DFT results

DD-r²SCANH run on Al2TeSe4 (space group I4/m), -1% biaxial strain in the (001) plane finished: calculated smallest direct gap = 2.706 eV